Simulation summary

[DFT-r2SCAN] NaICl2 (R-3m), neutral I-on-Na antisite, 28-atom cell, from the pure elements: defect formation energy = 4.93 eV
[HISS] La2 Pt2 Sc1 (P4/mbm, tetragonal), Zn-on-Pt substitution, 1 out of 12: density of states within about 0.4 eV of the Fermi level = 0.815 states/eV per atom
[DFT-r2SCAN] C1 Ge3 Si1 (C2/m, monoclinic), neutral Ge vacancy (next to 1 C), 30-atom simulation cell: largest shift of a host atom = 0.474 Å
[DFT-HSE06] K1 Pt1 Rb1 Te2 (Imm2, orthorhombic), (100)-oriented surface, 8.0 Å slab (remark: doubtful: it includes the strain energy of another functional's geometry): surface energy = 0.70 J/m²
[HISS] ordered Mg₀.₂Hg₀.₄Zn₀.₄Te (R3m, rhombohedral), (112̄0)-oriented surface, 6.7 Å slab: calculated band gap = 2.33 eV
[HSE12s] TiNbMo4Ru2 (R-3m), (10-10) surface, 6.4 Å film: calculated band gap = 0.00 eV
[DFT-HSE06] Ge6 Mo1 V2 (C222, orthorhombic): density of states within about 0.4 eV of the Fermi level = 0.323 states/eV per atom
[DFT-r2SCAN] Hg1 S2 Sn1 (R3̄m, rhombohedral), (112̄0)-oriented surface, 7.3 Å slab: ionization potential = 5.76 eV
[PET-OMat-S (machine-learned potential)] Bi1 Mg2 P3 Sr4 (Cm, monoclinic): shear modulus (Hill average) = 24.12 GPa, Young's modulus (Hill average) = 60.02 GPa, highest zone-centre vibration of the computed cell = 298.8 cm⁻¹, energy of mixing from Sr2MgBi2 and Sr2MgP2 in the Cmc21 structure = 19.91 meV/atom, Poisson's ratio (Hill average) = 0.244, longitudinal speed of sound in a polycrystal = 4.245 km/s
[DFT (LDA)] Br5 Cs2 Mo1 O1 (I4mm, tetragonal), (100)-oriented surface, 7.5 Å slab: largest spin moment on one atom = 0.797 μB
[MACE-MPA-0 (machine-learned potential)] O2 Pb1 Pd1 (Imma, orthorhombic), neutral Pb-on-Pd antisite, 32-atom host supercell, chemical potentials taken from the elemental phases: defect formation energy = -0.10 eV
[HISS] Ca1 Cu7 O12 (Im3̄, cubic), neutral Cu vacancy (6-fold site), 40-atom simulation cell: density of states within about 0.4 eV of the Fermi level = 0.156 states/eV per atom